Simulation summary

- antiferrodistortive STO, Os incorporated on the Ti sublattice, μ_tot(q = +3) = 1 μB, μ_tot(q = +2) = 2 μB: HISS (remark: depends on the cell's size; may include a distortion of the host itself; such barriers missed their lab check, and real ones can be far lower) activation barrier for capture of an electron at charge +3, Marcus model 1.04 eV, Marcus hole-capture barrier, q = +2 0.01 eV
- the reaction Ru(cymene)(chd)* → Ru(cyclo[C(CH(CH2)(CH3))CHCHC(CH3)CHCH])(chd)* + H* on Ru(10-15) precovered with 0.6 cymene per nm², 1.69 nm² cell, chd: 1,3-cyclohexadiene, cymene: p-cymene: r2SCAN+rVV10//rev-vdW-DF2 (remark: the same calculation in rev-vdW-DF2 missed its lab check on clean surfaces' barriers; an adsorbate's ring lies on the surface, and has nearly left its metal; it may split as it lands; the search may have missed a lower arrangement of the layer) forward activation barrier from the adsorbed reactant 0.62 eV
- monoclinic zirconium dioxide in P2_1/c, defect pair of Hf incorporated on the Zr sublattice and Si incorporated on the Zr sublattice, charge -1, spin 1/2, about C1 symmetry, nucleus: O with 1 Si at 1.66 Å, 1 Hf at 2.12 Å and 1 Zr at 2.22 Å, 1.66 Å from the atom with the most spin: PBEsol on HSE06 geometries ¹⁷O isotropic hyperfine coupling constant -59.9 MHz, ¹⁷O anisotropic hfi parameter (A∥ − a)/2 -8.13 MHz, CQ(¹⁷O) -3.10 MHz, spin-up minus spin-down electron count in the atom's Voronoi cell 0.053 electrons
- the gas-phase abstraction Ni(tmeda)Cl2 + Cl → Ni(CH3N(CH2)CH2CH2N(CH3)CH3)Cl2 + HCl, tmeda: tetramethylethylenediamine: transition-state theory with Eckart tunneling on r2SCAN-D4//ωB97X-D3(BJ) (remark: not checked against measurements; spin-contaminated; part of the path wasn't followed, so the barrier may be higher; a lower saddle may exist) log10 of the bimolecular rate constant in cm³/(molecule·s) at 100 °C (high-pressure limit) -15.1, log10 of the bimolecular rate constant in cm³/(molecule·s) at 200 °C (high-pressure limit) -14.7, log10 of the bimolecular rate constant in cm³/(molecule·s) at 300 °C (high-pressure limit) -14.3, log10 of the bimolecular rate constant in cm³/(molecule·s) at 400 °C (high-pressure limit) -14.1
- gas-phase reaction Ta(CF3)Cl4 → TaCl4 + CF3: a collision-limit estimate on ωB97M-V//PBE0-D3(BJ) (remark: not checked against measurements) log10 of an upper bound on the high-pressure rate constant in s⁻¹ at 200 °C -2.4, log10 of an upper bound on the high-pressure rate constant in s⁻¹ at 300 °C 1.4
- hafnon (hafnium silicate), defect pair of antisite Si on the Hf sublattice and a missing O atom, charge +1, spin 1/2, about Cs symmetry, nucleus: O with 1 Si at 1.62 Å and 2 Hf at 2.12 to 2.28 Å, 1.62 Å from the atom with the most spin, mean of 2 alike: PBEsol on HSE06 geometries (remark: this charge is never the stable one) ¹⁷O isotropic hyperfine coupling constant -30.5 MHz, ¹⁷O anisotropic hfi parameter (A∥ − a)/2 -9.07 MHz, CQ(¹⁷O) -2.85 MHz, spin-up minus spin-down electron count in the atom's Voronoi cell 0.056 electrons
- freestanding (111)-oriented HfO2 thin film 6 cation layers thick, cut from the ferroelectric orthorhombic Pca2_1 phase, P ∥ c, 1 × (OH⁻ at +P, H⁺ at −P), 2 Y_Hf + 1 V_O per 45 Å² cell, dopants in the +P surface cation layer: r2SCAN on r2SCAN+rVV10 geometries (remark: not checked against measurements; includes a lasting rearrangement of the host; sensitive to the arrangement of H) vacuum-level offset of the doped film minus that of the undoped film (positively polarized surface relative to negatively polarized surface) -0.92 eV
- bare Cu(111), adsorbed product of the step GeH4 → GeH3* + H*, coverage 1.14 per nm²: r2SCAN on r2SCAN+rVV10 geometries (remark: the product may have lower forms) work function Φ of the adsorbate/substrate system 4.67 eV
- reaction Si3H8* → SiH3SiH2* + SiH3* on Si-terminated CoSi2(111) precovered with 2.7 Me-amd per nm², 1.49 nm² cell, Me-amd: N,N'-dimethylacetamidinate: r2SCAN+rVV10//rev-vdW-DF2 (remark: the same calculation in rev-vdW-DF2 missed its lab check on clean surfaces' barriers; the layer has a lower arrangement that the search missed; the barrier may be too high, as the path starts above the reactants' lowest state; the layer rearranges into a higher form than its reference, and a lower one may exist) forward activation barrier from the adsorbed reactant 1.17 eV, saddle-point energy with respect to the gaseous reactant 0.66 eV
- *RuCl2(CO)3 → *RuCl(CO)3 + *Cl on the Al/Ru-terminated RuAl(110) facet: optB88-vdW//rev-vdW-DF2 (remark: this method puts whole depositions too far uphill) energy of reaction with all species adsorbed separately -0.69 eV
- amorphous In-Zn oxide (In:Zn = 2:1), In atom (bonded to 6 O at 2.14 to 2.28 Å) (the lower in coupling of 2 such), defect-free, quenched sample 6: HSE06 on r2SCAN geometries (remark: such values missed their lab check, which had only other elements; a learned potential made the glass) ¹¹⁵In C_Q -141 MHz
- α-quartz silica, defect pair of Zr incorporated on the Si sublattice and a H interstitial defect, net magnetization 1 μB (q = 0), 0 μB (q = -1), metastable geometry for q = 0: HSE06 (remark: one charge is never the lowest (negative U)) (0/−1) CTL above the VBM 3.95 eV, (0/−1) CTL below the CBM 3.87 eV